DFT results

With transition-state theory on rev-vdW-DF2//r2SCAN+rVV10 (no better than guessing on published processes), we obtain for the initial uptake of bis(ethylbenzene)molybdenum with no inhibitor on bare Mo(110) versus amorphous Ta2O5 with 4.7 OH per nm² (precursor at 10 Pa) (remark: this method missed its lab check on sticking probabilities; first steps on ideal surfaces, not a film's selectivity; one patch of a glass that a learned potential made; the limits are for a further step that takes 1 s or no time; the slab has a lower form; this approach missed its lab check on selectivity; uptake on Mo(110) may be too high; uptake on Ta2O5 may be too low) a lower limit of log10 r_uptake(Mo(110)) − log10 r_uptake(Ta2O5) at 150 °C of 7.4, a lower limit of log10 r_uptake(Mo(110)) − log10 r_uptake(Ta2O5) at 250 °C of 7.1, a lower limit of log10 r_uptake(Mo(110)) − log10 r_uptake(Ta2O5) at 350 °C of 6.9, an upper end of the range of log10(rate on Mo(110) / rate on Ta2O5) for uptake at 150 °C of 13.0, an upper end of the range of log10(rate on Mo(110) / rate on Ta2O5) for uptake at 250 °C of 14.2 and an upper end of the range of log10(rate on Mo(110) / rate on Ta2O5) for uptake at 350 °C of 15.0.